Simulation summary

Within r²SCAN, Hf$_{2}$C [P-3m1] is found to have a crystallographic density D$_{x}$ of 12.45 g cm⁻³, a lattice parameter along the a axis of 3.275 Å, a cell parameter along the c axis of 5.296 Å and an average distance d$_{avg}$ from Hf to the 3 nearest atoms of 2.270 Å.
Within r²SCAN, Hf2CdC [Cmcm] is found to have a crystallographic density D$_{x}$ of 11.76 g cm⁻³, an average nearest-neighbor distance of 2.378 Å, a lattice parameter along the a axis of 3.263 Å, a lattice parameter b of 18.14 Å, a cell parameter along the c axis of 4.596 Å and an average distance d$_{avg}$ from Hf to the 2 nearest atoms of 2.249 Å.
Within r2SCAN+D3(BJ), TaWS4 [R3m] (1 + 1 superlattice) is found to have a crystallographic density D$_{x}$ of 7.362 g cm⁻³, an average nearest-neighbor distance of 2.434 Å, a lattice parameter along the a axis of 3.246 Å, a cell parameter along the c axis of 36.57 Å, an average distance d$_{avg}$ from W to the 6 nearest atoms of 2.420 Å and an average distance d$_{avg}$ from Ta to the 6 nearest atoms of 2.448 Å.
Within r²SCAN, NbMoAs4 [P2/c] (2 + 2 superlattice) is found to have a crystallographic density D$_{x}$ of 7.669 g cm⁻³, an average nearest-neighbor distance of 2.567 Å, a lattice parameter along the a axis of 7.728 Å, a lattice parameter b of 6.817 Å, a cell parameter along the c axis of 9.220 Å and an angle β between the conventional lattice vectors a and c of 119.4 °.
Within r²SCAN, RuNiNb$_{2}$ [P4/mmm] ((1,1) superlattice) is found to have a crystallographic density D$_{x}$ of 9.641 g cm⁻³, an average nearest-neighbor distance of 2.729 Å, a lattice parameter along the a axis of 4.009 Å, a cell parameter along the c axis of 3.704 Å, an average distance d$_{avg}$ from Ru to the 14 nearest atoms of 2.898 Å and an average distance d$_{avg}$ from Ni to the 14 nearest atoms of 2.898 Å.
Within PBEsol, CrFeIr6 [Pmma] (2 + 2 superlattice) (remark: not the ground state) is found to have a crystallographic density D$_{x}$ of 19.44 g cm⁻³, an average nearest-neighbor distance of 2.647 Å, a lattice parameter along the a axis of 5.340 Å, a lattice parameter b of 3.776 Å, a cell parameter along the c axis of 10.69 Å and an average distance d$_{avg}$ from Cr to the 12 nearest atoms of 2.664 Å.
Within r2SCAN+D3(BJ), SnTiZr$_{2}$S$_{2}$Se$_{6}$ [Cm] ((2,2) superlattice) is found to have a crystallographic density D$_{x}$ of 5.036 g cm⁻³, an average nearest-neighbor distance of 2.575 Å, a lattice parameter along the a axis of 13.83 Å, a lattice parameter b of 3.702 Å, a cell parameter along the c axis of 22.93 Å and an angle β between the conventional lattice vectors a and c of 94.79 °.
AuPdTi [Cmmm] ((1,1) superlattice) was studied in PBEsol, where its crystallographic density D$_{x}$ equals 12.35 g cm⁻³, its average nearest-neighbor distance equals 2.716 Å, its lattice parameter along the a axis equals 4.722 Å, its lattice parameter b equals 8.479 Å, its cell parameter along the c axis equals 4.719 Å and its average distance d$_{avg}$ from Au to the 10 nearest atoms equals 2.773 Å.